We ran HSE06 on r2SCAN geometries on an O atom (bonded to 3 In and 1 Zn; 3.19 Å from the defect) at an O vacancy (charge 0; the missing O was bonded to 2 In and 1 Zn; nearest metals In at 1.7 Å, In at 1.9 Å, Zn at 2.0 Å, Zn at 2.9 Å and Ga at 3.6 Å) in a-In–Ga–Zn–O with cation ratio In:Ga:Zn = 2:1:2 (remark: such values missed their lab check; a learned potential made the glass) and found that its oxygen-17 quadrupolar coupling C_Q is 2.18 MHz.